According to SevenNet-0 (machine-learned potential), tetragonal intermetallic Ti<sub>2</sub>CuAl<sub>8</sub> (P4/mmm) has a G<sub>H</sub> of 19.86 GPa, a modulus of elasticity (Hill average) of 55.58 GPa, a C<sub>11</sub> of 126.5 GPa, a C<sub>12</sub> of 75.64 GPa, a C<sub>13</sub> of 78.78 GPa and a C<sub>33</sub> of 112.1 GPa.
At the PET-OMat-S (machine-learned potential) level, trigonal barium strontium oxide BaSr<sub>2</sub>O<sub>3</sub> (P-3m1) shows a G<sub>H</sub> of 47.05 GPa, a modulus of elasticity (Hill average) of 117.0 GPa, a C<sub>11</sub> of 135.1 GPa, a C<sub>12</sub> of 44.70 GPa, a C<sub>13</sub> of 45.27 GPa and a C<sub>33</sub> of 144.4 GPa.
According to DFT-PBEsol, rhombohedral lithium copper rhodium sulfide Li<sub>2</sub>CuRh<sub>3</sub>S<sub>6</sub> (R-3) has a G<sub>H</sub> of 33.63 GPa, a modulus of elasticity (Hill average) of 90.27 GPa, a maximum phonon frequency at Γ (simulation cell) of 388.5 cm-1, a Poisson's ratio (Voigt–Reuss–Hill average) of 0.342, an isotropic aggregate V<sub>P</sub> of 5.112 km s⁻¹ and a transverse elastic wave velocity in the polycrystal of 2.504 km s⁻¹.
At the PET-OMAD-S (machine-learned potential) level, monoclinic GeSi<sub>3</sub>TaW (Cm) shows a G<sub>H</sub> of 137.9 GPa, a modulus of elasticity (Hill average) of 332.2 GPa, a Poisson's ratio (Voigt–Reuss–Hill average) of 0.204, an isotropic aggregate V<sub>P</sub> of 6.050 km s⁻¹, a transverse elastic wave velocity in the polycrystal of 3.688 km s⁻¹ and an elastic-constant Debye temperature T<sub>D</sub> of 500.3 K.